crystal	space group	case	theory	result
bcc Fe	Im-3m	+2.4% uniaxial strain along [001], other dimensions held	GGA-PBEsol	mean NN distance 2.432 Å; shortest center-to-vertex distance in the Fe coordination polyhedron 2.432 Å; largest Fe–ligand distance in the first coordination shell 2.432 Å
2H-SnS2	-	ε_biax = +1% in the (0001) plane, all other strains zero	PBE+D3(BJ)	mean NN distance 2.595 Å; shortest center-to-vertex distance in the Sn coordination polyhedron 2.595 Å; largest Sn–ligand distance in the first coordination shell 2.595 Å
Sr2PbTiO6	P4mm	+1.5% shear strain between [110] and [001]	GGA-PBE	mean NN distance 2.100 Å; shortest center-to-vertex distance in the Sr coordination polyhedron 2.518 Å
TiZrSe2Te2	-	ultrathin sheet, with the lattice vectors of HfZrSe2Te2	GGA-PBE	mean NN distance 2.689 Å; geometric thickness (center to center of the outermost atoms) 3.276 Å; mean bond length between the Ti site and its 6 nearest neighbours 2.718 Å
MgCd4O5	P6_3mc	+1.2% shear, axes [11-20] and [0001]	GGA-PBEsol	mean NN distance 2.124 Å; shortest center-to-vertex distance in the O coordination polyhedron 1.957 Å; largest O–ligand distance in the first coordination shell 2.207 Å
MgCd2S2Se	P3m1	on the lattice of MgZn2S2Se	GGA-PBE	mean NN distance 2.399 Å; mean bond length between the Cd site and its 4 nearest neighbours 2.451 Å
RuIrNiCu	Pmm2	-1.5% [100] uniaxial strain, lateral dimensions fixed	GGA-PBE	mean NN distance 2.565 Å; shortest center-to-vertex distance in the Ni coordination polyhedron 2.563 Å; largest Ni–ligand distance in the first coordination shell 2.672 Å
SnTe	Fm-3m	on the lattice of GeTe	GGA-PBEsol	mean NN distance 2.950 Å; mean bond length between the Sn site and its 6 nearest neighbours 2.950 Å
Co2AgPd	P2/m	+1% [001] uniaxial strain, lateral dimensions fixed	GGA-PBEsol	mean NN distance 2.648 Å; shortest center-to-vertex distance in the Ag coordination polyhedron 2.648 Å; largest Ag–ligand distance in the first coordination shell 2.678 Å
Pb4Zn4S3Te5	P3m1	with the lattice vectors of Hg4Zn4S3Te5	GGA-PBEsol	mean NN distance 2.573 Å; mean bond length between the Pb site and its 4 nearest neighbours 2.860 Å
PdCoO2 delafossite	-	-4.5% [1-100] uniaxial strain, lateral dimensions fixed	GGA-PBEsol	mean NN distance 1.879 Å; shortest center-to-vertex distance in the O coordination polyhedron 1.850 Å; largest O–ligand distance in the first coordination shell 1.966 Å
Mo4STe7	Pm	+2.4% shear, axes [100] and [001]	rev-vdW-DF2	mean NN distance 2.650 Å; shortest center-to-vertex distance in the Te coordination polyhedron 2.717 Å; largest Te–ligand distance in the first coordination shell 2.758 Å
SbGaSe2Te	Cm	+3.6% [001] uniaxial strain, lateral dimensions fixed	PBE+D3(BJ)	mean NN distance 2.734 Å; shortest center-to-vertex distance in the Ga coordination polyhedron 2.617 Å
CdZn2S2Se	I-4m2	+2% uniaxial strain along [100], other dimensions held	GGA-PBEsol	mean NN distance 2.403 Å; shortest center-to-vertex distance in the Zn coordination polyhedron 2.355 Å; largest Zn–ligand distance in the first coordination shell 2.455 Å
Pb2ScNbO6	Pmm2	with the lattice vectors of Ca2ScNbO6	GGA-PBEsol	mean NN distance 2.024 Å; mean bond length between the Pb site and its 6 nearest neighbours 2.592 Å
Zn3PBi	Pmm2	ε_biax = +2.4% in the (001) plane, all other strains zero	GGA-PBEsol	mean NN distance 2.550 Å; shortest center-to-vertex distance in the P coordination polyhedron 2.453 Å; largest P–ligand distance in the first coordination shell 2.520 Å
BaCa3O4	C2/m	with the lattice vectors of SrCa3O4	GGA-PBEsol	mean NN distance 2.334 Å; mean bond length between the Ba site and its 6 nearest neighbours 2.585 Å
GeBiSbS4	-	ultrathin sheet, strained +0.8% along both in-plane axes	LDA	mean NN distance 2.648 Å; geometric thickness (center to center of the outermost atoms) 9.725 Å; shortest center-to-vertex distance in the S coordination polyhedron 2.486 Å; largest S–ligand distance in the first coordination shell 2.969 Å
In2MoO6	P4_2/mnm	with the lattice vectors of Ga2MoO6	GGA-PBE	mean NN distance 1.895 Å; mean bond length between the In site and its 6 nearest neighbours 2.045 Å
TaRe	Cmmm	+1% [010] uniaxial strain, lateral dimensions fixed	LDA	mean NN distance 2.705 Å; shortest center-to-vertex distance in the Ta coordination polyhedron 2.705 Å; largest Ta–ligand distance in the first coordination shell 2.767 Å
GeSnSe4	-	ultrathin sheet, strained +2.4% along both in-plane axes	LDA	mean NN distance 2.592 Å; geometric thickness (center to center of the outermost atoms) 3.043 Å; shortest center-to-vertex distance in the Sn coordination polyhedron 2.688 Å; largest Sn–ligand distance in the first coordination shell 2.701 Å
TiSSe	P63mc	on the lattice of SnSSe	r²SCAN+D3(BJ)	mean NN distance 2.527 Å; mean bond length between the Ti site and its 6 nearest neighbours 2.553 Å
Y2Sb4Te9	-	ultrathin sheet	GGA-PBEsol	mean NN distance 2.978 Å; geometric thickness (center to center of the outermost atoms) 7.320 Å; unit-cell edge length a 4.245 Å; unit cell dimension b 22.40 Å; mean bond length between the Y site and its 6 nearest neighbours 3.062 Å
CsK	Pm-3m	ε_biax = -3% in the (001) plane, all other strains zero	r²SCAN	mean NN distance 4.934 Å; shortest center-to-vertex distance in the Cs coordination polyhedron 4.934 Å; largest Cs–ligand distance in the first coordination shell 4.934 Å
TiTaSiGe	Cm	+3.6% shear, axes [001] and [010]	GGA-PBE	mean NN distance 2.588 Å; shortest center-to-vertex distance in the Si coordination polyhedron 2.550 Å; largest Si–ligand distance in the first coordination shell 2.842 Å
WSnSeTe3	P3m1	on the lattice of WReSeTe3	PBE+D3(BJ)	mean NN distance 2.798 Å; mean bond length between the Sn site and its 6 nearest neighbours 3.009 Å
AgCrSe2	R-3m	on the lattice of NaCrSe2	GGA-PBE	mean NN distance 2.685 Å; mean bond length between the Ag site and its 6 nearest neighbours 2.963 Å
rhombohedral V2O3	-	+4.5% shear, axes [0001] and [1-100]	GGA-PBEsol	mean NN distance 1.934 Å; shortest center-to-vertex distance in the O coordination polyhedron 1.931 Å; largest O–ligand distance in the first coordination shell 2.048 Å
MnRhNiGe	F-43m	with the lattice vectors of MnRhNiSn	GGA-PBEsol	mean NN distance 2.643 Å; mean bond length between the Ge site and its 8 nearest neighbours 2.643 Å
Y2TaNbO8	P2	with the lattice vectors of Sc2TaNbO8	GGA-PBEsol	mean NN distance 1.934 Å; mean bond length between the Y site and its 6 nearest neighbours 2.249 Å
MoTe2	-	ultrathin sheet, strained -0.5% along both in-plane axes	GGA-PBEsol	mean NN distance 2.697 Å; geometric thickness (center to center of the outermost atoms) 3.619 Å; shortest center-to-vertex distance in the Te coordination polyhedron 2.697 Å; largest Te–ligand distance in the first coordination shell 2.697 Å
BaAl2SnO6	R3	with the lattice vectors of PbAl2SnO6	GGA-PBE	mean NN distance 1.990 Å; mean bond length between the Ba site and its 6 nearest neighbours 2.631 Å